First-principles data

Formula & Space group & System & Functional & Remark & Result \\
\hline
tetragonal Zr2N2O & I4/mmm, tetragonal & - & PBEsol & doubtful & hole mass (harmonic mean over directions) 0.742 m_e \\
rhombohedral Mg4Rh3Ni & R-3m, rhombohedral & neutral antisite Rh on the Ni sublattice (RhNi), 32-atom cell, from the pure elements & PBEsol & - & formation energy -0.36 eV \\
LaCuO3 & P21/c & neutral Cu vacancy, 40-atom cell & r²SCAN+D4 & - & net spin moment of the cell 3 μB; largest spin moment on one atom 0.784 μB \\
monoclinic Nb2Mo3S7Se3 & Cm, monoclinic & two-dimensional crystal, 1 layer & r²SCAN+rVV10 & doubtful & electron affinity 5.88 eV \\
trigonal MnS2 (manganese disulphide) & P-3m1, trigonal & two-dimensional crystal, 2 layers & LDA & - & cleavage energy 0.32 J/m2 \\
TeSe2 & - & Ga substituting for Te in a sheet, 1 in 16 & SCAN+rVV10 & - & calculated widest gap near the Fermi level 0.681 eV; calculated gap between filled and empty levels 0.000 eV \\
monoclinic Hf4CoBi2 & C2/c, monoclinic & Ir incorporated on the Co sublattice (IrCo), 1 in 4 & HSE06 & - & substitution energy -2.12 eV \\
triclinic Cs3Te2Se2 & P-1, triclinic & - & PBEsol & - & lattice constant a 5.088 Å; lattice constant b 6.416 Å; lattice constant c 9.906 Å; density 4.311 g/cm³; mean distance to the nearest neighbour 2.999 Å; shortest distance between two atoms 2.517 Å \\
hexagonal Ca5Ir3O12 & P-62m, hexagonal & H incorporated on the O sublattice (HO) (5-fold site), 1 in 24 & HSE06 & doubtful: the average over energy may be far from the value at the Fermi level itself, and can even change the other way & density of states within about 0.4 eV of the Fermi level 0.260 states/eV per atom \\
monoclinic Fe2Ir(001) slab & C2/m, monoclinic & 11.7 Å film & r²SCAN+rVV10 & - & calculated band gap 0.00 eV \\
Rh7In3 & P-1 & - & r²SCAN+D3(BJ) & - & density of states within about 0.4 eV of the Fermi level 0.991 states/eV per atom \\
monoclinic Ba4Au5Ge3 & Cm, monoclinic & neutral Ge vacancy (VGe) (next to 3 Au), 36-atom cell & HSE06 & - & density of states within about 0.4 eV of the Fermi level 0.328 states/eV per atom \\